HSE06 run on NaGaGeS4 (P21/c) finished: theoretical lowest direct bandgap = 3.72 eV, theoretical energy gap including spin-orbit interaction = 3.67 eV
HSE06 run on PdGe2 (Pnnm) finished: theoretical bandgap energy = 0.00 eV
r²SCAN+rVV10 run on Hg5Te4Se (P3m1) finished: magnetic moment = 0.00 Bohr magnetons per atom
r²SCAN run on Co4Ir3 (Immm), dilute Cu impurity finished: dissolution energy of copper = 0.09 eV, enthalpy of dissolution per Cu atom at saturation = 0.09 eV, lattice volume change per dissolved copper atom = -2.4 Å^3, excess of the dissolution enthalpy at saturation over its element-referenced value = 0.00 eV
r²SCAN run on ScCoC2 (P4/nmm), face: (1 1 0) finished: γ_(110) for the most stable termination = 1.06 J/m2, work function Φ of the (110) surface (lowest-energy termination) = 3.20 eV
r²SCAN+D4 run on Bi7Ge8IrTe20 (P3m1), nonmagnetic calculation finished: mean atomic volume = 30.9 Å^3/atom
r²SCAN run on Sr7Mn4GeSb4O24 (P1) finished: volumetric mass density = 5.89 g/cm³, E_hull (compound itself excluded from the hull) = 64 meV per atom, cohesive energy Ec = 5.03 eV atom⁻¹
r²SCAN+rVV10 run on PdGeS (Pca21) finished: volumetric mass density = 6.85 g/cm³, E_hull (compound itself excluded from the hull) = -43 meV per atom, cohesive energy Ec = 4.37 eV atom⁻¹
r²SCAN run on ScOsGe (P-62m), (10-11) surface finished: surface energy = 2.05 J/m2
DD-RSH-CAM run on InGa2AlO6 (C2/c) finished: theoretical band gap energy Eg from DD-RSH-CAM = 5.43 eV
r²SCAN run on Li3MnCr2O6 (P-1), element: O, face: (0 0 1) finished: formation energy of a surface O vacancy = 4.99 eV
r²SCAN run on Y2Ni12Si7 (P-6) finished: volumetric mass density = 6.78 g/cm³, E_hull (compound itself excluded from the hull) = 13 meV per atom, cohesive energy Ec = 5.28 eV atom⁻¹, Fermi-level density of states = 0.41 per eV per atom
r²SCAN+U run on La9Ni5O19 (Fmm2), interstitial F finished: relaxation volume Ω_rel of an interstitial fluorine atom = -3.6 Å^3, F-induced change in net cell magnetic moment (one atom added) = 0.54 μ_B
r²SCAN run on Sr3N2 (Ia-3) finished: volumetric mass density = 4.20 g/cm³, E_hull (compound itself excluded from the hull) = 20 meV per atom, cohesive energy Ec = 3.65 eV atom⁻¹
r²SCAN+rVV10 run on ZnAl2S4 (I-4) finished: volumetric mass density = 2.86 g/cm³, E_hull (compound itself excluded from the hull) = 21 meV per atom, cohesive energy Ec = 4.27 eV atom⁻¹ [experiment: ZnAl2S4 (wurtzite, P63mc): density = 2.65 g/cm³]
HSE06 with spin-orbit coupling where it matters, over all directions run on Bi2Ge2O7 (C2/m) finished: CBM effective mass = 0.57 m_0